Simulation summary

| Formula | Space group | Theory | Result |
|---|---|---|---|
| SrMg2P2 | P-3m1 | r²SCAN | shear modulus (VRH average) 45.20 GPa; Young's modulus E in the Hill approximation 107.9 GPa; C11 119.3 GPa; C12 34.12 GPa; C13 28.37 GPa |
| V5MoSi2 | P-4m2 | GGA-PBEsol | shear modulus (VRH average) 100.8 GPa; Young's modulus E in the Hill approximation 262.3 GPa; C11 355.0 GPa; C12 152.6 GPa; C13 149.0 GPa; C33 364.3 GPa |